Crystal & Symmetry & System & Method & Result \\
\hline
AgAu & Pmma, orthorhombic & superlattice period 1 + 1 & r2SCAN & mean separation ⟨d⟩ between gold and its 12 closest neighbors 2.911 angstrom \\
HfLi2AgAuHg & Pm & 1 + 1 superlattice & r2SCAN & mean separation ⟨d⟩ between gold and its 12 closest neighbors 2.963 angstrom; mean separation ⟨d⟩ between silver and its 12 closest neighbors 2.969 angstrom \\
VPdAu & Pmmn, orthorhombic & superlattice period 2 + 2 & PBEsol & mean separation ⟨d⟩ between gold and its 12 closest neighbors 2.776 angstrom \\